Calculated properties

Task: estimate the DFT (r2SCAN) result for triclinic Ag24FeSb7O32 (P1) (remark: the magnetic order is undecided).
Answer: net magnetization 0.05 Bohr magnetons per atom

Task: estimate the DFT (r2SCAN) result for a (001) slab of monoclinic Ca4CeN4 (C2/m).
Answer: specific surface energy 0.63 J/m2

Task: estimate the a search for hops corrected in HSE06 (with a learned potential, which alone relaxed some or all structures) result for orthorhombic cobalt dititanate (Cmcm) (ion: Cu, by: interstitial, directions: 1).
Answer: copper interstitial migration energy along the most favorable pathway (HSE06) 0.931 eV

Q: What does DFT (r2SCAN) give for Nb7B4C4 (Immm)?
A: The shear modulus is 201 GPa and the modulus of elasticity in tension is 490 GPa.

Task: estimate the PET-MAD result for the (10-14) surface of HfTaC2 (R-3m).
Answer: ΔE_ads of undissociated H2O (relaxed and computed with an ML potential) -0.76 eV

Q: What does r2SCAN+rVV10 give for tetragonal DyCoSn2 (P4/nmm)?
A: The crystal density is 8.89 g/cc, the signed distance to the hull of all other phases (positive above) is 95 meV/atom and the DOS at E_F is 0.30 per eV per atom.

Task: estimate the DFT (r2SCAN) result for the (130) surface of Ti4GeN2 (Cmcm) (remark: on (130), next to Ti).
Answer: energy barrier for H2 dissociation from the molecularly adsorbed state (r²SCAN) 0.02 eV and TS energy for H2 bond scission calculated with the r2SCAN meta-GGA -0.47 eV

Q: What does G0W0 from r2SCAN give for In(OH)3 (R-3) (start: r²SCAN)?
A: The minimum direct G0W0 band gap (r2SCAN starting point) is 5.78 eV and the ΔE_g (direct minus fundamental, G0W0 from r²SCAN) is 0.14 eV.
As measured, In(OH)3 (Im-3) has a band gap of 5.17 eV.

Task: estimate the r2SCAN+rVV10 result for rhombohedral indium monoselenide (R-3m) (remark: no self-trapped carrier was found).
Answer: E_ST(h⁺) 0.00 eV

Q: What does DFT (r2SCAN) give for the (211) surface of Ir2NiSi (I4/mcm)?
A: The vacuum work function is 5.03 eV.

Task: estimate the DFT (r2SCAN) result for rhombohedral Hf4C3N (R-3m).
Answer: volume per atom 12.3 A^3/atom

Q: What does DFT (r2SCAN) give for tetragonal Zr4Cu3 (I4/mmm)?
A: The crystal density is 7.23 g/cc, the signed distance to the hull of all other phases (positive above) is 38 meV/atom, the cohesive energy (E_coh) is 5.03 eV atom⁻¹ and the DOS at E_F is 0.68 per eV per atom.